First-principles data

ZnGeSbAs (I212121, no. 24); MACE-MPA-0 (machine-learned potential); Hill-averaged shear modulus GH 19.70 GPa; Young's modulus (Voigt–Reuss–Hill average) 52.52 GPa; largest normal-mode wavenumber at the simulation cell's Brillouin-zone center 223.8 cm⁻¹; E_mix (ref. ZnGeAs2 and ZnGeSb2, both I-42d) 20.40 meV/atom; VRH Poisson's ratio 0.333; polycrystalline longitudinal elastic wave velocity vl 3.863 km/s
Eu2O2S (P-3m1), (10-11) surface, 5.9 Å film; HISS; magnetic moment 2.4 μ_B/atom
UPt3 (P63/mmc), (0001) surface, 9.9 Å film; DFT-LDA; magnetic moment 0.3 μ_B/atom
LaAuOS (P21, no. 4); r2SCAN meta-GGA; a 5.931 Å; cell parameter along the b axis 5.929 Å; cell length c 11.15 Å
LiCl2 (P-1, no. 2); DFT (PBEsol); calculated electronic band gap 2.6 eV
AuBi2As (R3m, no. 160); DFT (PBEsol); DOS within ~0.4 eV of EF 0.425 states/eV per atom
2H-CrS2, Al substitutional on Cr (Al_{Cr}), 1 in 8; r2SCAN+SOC (remark: doubtful: the moment doesn't fit the electron count, so bands are partly filled on this k-mesh); total spin moment per cell 13.2 μB; maximum local spin moment 2.327 μB; maximum absolute site-resolved orbital moment m_orb 0.032 μB
ZnBF5 (C2/c), Au substituting for Zn, 1 in 4; RS-DDH; calculated highest occupied to lowest unoccupied eigenvalue gap 6.683 eV; total spin moment per cell 1 μB; maximum local spin moment 0.650 μB
Y2FeC2 (C2/m, no. 12); HSE06 hybrid DFT; DOS within ~0.4 eV of EF 0.294 states/eV per atom; spin polarisation near the Fermi level -23.09 %; maximum local spin moment 2.334 μB
Sr2ScO3Cl (P4/nmm, no. 129); r2SCAN meta-GGA; harmonic average of the effective mass of holes over crystal directions 1.701 m_e
Hf2ZnC (P63/mmc), Si substituting for C, 1 in 8; optPBE-vdW; DOS within ~0.4 eV of EF 0.622 states/eV per atom
Mg4Ir2GeSi(11-20) surface (P-6m2, no. 187), 6.3 Å film; r2SCAN meta-GGA; surface formation energy 1.4 J/m^2
stannite Cu2HgGeTe4(1 0 0) surface (I-42m, no. 121), 9.2 Å film; DFT (PBEsol); surface formation energy 0.5 J/m^2
Ag4Zn (C2/m, no. 12), In substitutional on Zn (In_{Zn}), 1 in 7; vdW-DF2 (remark: doubtful: it includes the strain energy of another functional's geometry); ΔE_sub 0.2 eV
Mg3PdZn(1 1 0) surface (C2/m, no. 12), 8.7 Å film; HSEsol (remark: doubtful); DOS within ~0.2 eV of EF 0.299 states/eV per atom
TaNb5S8 (Pm, no. 6); r2SCAN meta-GGA; mass per unit volume 5.515 g/cm3; average nearest-neighbour interatomic distance 2.476 Å; a 9.613 Å; cell parameter along the b axis 3.384 Å; cell length c 9.632 Å; conventional unit cell angle β 119.9 °
Zr5ZnSb3 (P63/mcm, no. 193), Li substitutional on Zn (Li_{Zn}), 1 in 4; r2SCAN meta-GGA; ΔE_sub 1.1 eV
AuAgIn4 (P4/mmm); rev-vdW-DF2; DOS within ~0.4 eV of EF 0.343 states/eV per atom
RbTe (P-62m, no. 189); SevenNet-0+D3(BJ) (machine-learned potential) (remark: doubtful: it relaxed to a cell whose proportions differ from the given one's by over 8%); E_form -0.9 eV atom⁻¹
Ta6CoSn2 (P31m, no. 157), Pb substitutional on Sn (Pb_{Sn}), 1 in 6; DFT (PBEsol); DOS within ~0.4 eV of EF 0.678 states/eV per atom
CsPdCl3 (Ibam), Cu substituting for Pd, 1 in 8; HSE06+SOC (remark: doubtful); calculated largest gap near EF 2.794 eV
CrPt4PdP (P4/mmm), Ir substituting for Pt, 1 in 16; DFT (PBEsol); a 3.890 Å; cell length c 6.770 Å; ⟨dNN⟩ (dopant site, 2-fold coordination) 2.383 Å; atomic volume change ΔΩ/Ω0 -0.399 %
In4Al2P5As (Cm, no. 8), neutral In monovacancy (V_{In}) (site 2 of 4), 48-atom cell; AM05 (remark: doubtful: the moment doesn't fit the electron count, so bands are partly filled on this k-mesh); total spin moment per cell 2.703 μB; maximum local spin moment 0.257 μB
CsPdTe(0 1 0) surface (C2/m, no. 12), 9.1 Å film; DFT-LDA (remark: doubtful: the gap is so narrow that the bands may be crossed or inverted); calculated electronic band gap 0.1 eV